DFT results

Task: estimate the SevenNet-0 (machine-learned potential) result for Cs2PbCdBr5Cl (space group Pmmm).
Answer: ΔHf -1.40 eV atom⁻¹